Calculated properties

Crystal  Space group  System  Method  Remark  Result  experiment
AgNi2Al  F-43m  -  EAM (force field)  -  atomic volume 14.1 Å³/atom  -
Sn3GeO8  P2  -  DFT-PBEsol  -  atomic volume 11.3 Å³/atom  -
Li2VNbO6  R3  -  DFT-PBE  doubtful: it includes the strain energy of another functional's geometry  ΔHf -2.40 eV atom⁻¹  -
AgCl  F-43m  +2% uniaxial strain along [110]  DFT-PBE  doubtful  static εr 7.5  unstrained AgCl (Fm-3m): static permittivity 11.15 (298 K)